Computed values

| crystal | space group | system | method | remark | result |
|---|---|---|---|---|---|
| theta-aluminum oxide | - | substitutional Zr impurity at the Al site (Zr_Al) (4-fold site), 1 out of 12 | GGA-PBEsol | doubtful: it includes the strain energy of another functional's geometry | substitution energy 2.1 eV |
| BiSbSeTe2 | Pm | - | PBE+D3(BJ) | - | energy of formation -0.2 eV per atom |